DFT results

rutile NiO$_{2}$ by r2SCAN → net magnetic moment 0.13 μB/atom